N adatom on clean Mo(110), coverage of 0.89 nm⁻²; rev-vdW-DF2; length of the shortest adsorbate-to-surface N-Mo bond: 1.96 angstrom